Simulation summary

Within PET-OMAD-S (machine-learned potential), ordered InGaS1.5Se1.5 in No. 5 is found to have a ΔHf of -0.5 eV/atom. MgAl2O4 in I41/amd was studied in HSE, where its lattice constant a equals 5.712 Å and its unit-cell parameter c equals 8.080 Å.